When one Fe atom on free-standing monolayer 1H-WS2 with one S vacancy in the upper face (where it lands from above) is calculated with r2SCAN+rVV10 (remark: this method missed its lab check), the z (mid-plane of the sheet = 0) is 1.83 angstrom.